## Ca4F4STe [Cmmm], -1.2% uniaxial strain along [010]
r²SCAN results
lattice constant a: 5.446 Å
lattice constant b: 12.18 Å
lattice constant c: 5.448 Å
density: 3.641 g/cm³
mean distance to the nearest neighbour: 2.504 Å
shortest distance from Ca to its first shell of neighbours: 2.320 Å

## BeCuSe2 [I-42d], +0.5% uniaxial strain along [110]
r²SCAN results
lattice constant a: 5.376 Å
lattice constant c: 10.38 Å
density: 5.107 g/cm³
mean distance to the nearest neighbour: 2.267 Å
shortest distance from Cu to its first shell of neighbours: 2.372 Å
longest distance from Cu to its first shell of neighbours: 2.374 Å